Simulation summary

Within DFT-r2SCAN, interstitial H in the Σ5 (310)[001] symmetric tilt GB of the L1_2 phase Al3Sc (solute in its most stable interstitial site, area per solute 1.06 nm²) (remark: not checked against measurements) is found to have a segregation energy from the Al3Sc lattice interior, interstitial reference site (negative = stable segregation) of -0.74 eV. interstitial B at the coincidence interface of Al3Sc(111) with Ti-terminated TiN(111) (one solute atom per 0.87 nm², matched at 1:4 surface cells, rotated by 0°, TiN strained by -3.4% and -3.4%) was studied in DFT-PBEsol (remark: not checked against measurements; an idealized interface, with no sites tried inside the TiN), where its E_seg,min (bulk interstitial reference in Al3Sc, negative = bound) equals -0.50 eV.